Formula, Space group, Theory, Result
titanium orthosilicate, "Cmmm, orthorhombic", GW (G₀W₀@PBE), calculated band gap 2.87 eV
YGeTaO6, "P-31m, trigonal", SevenNet-l3i5 (machine-learned potential), mean atomic volume 12.6 Å³ per atom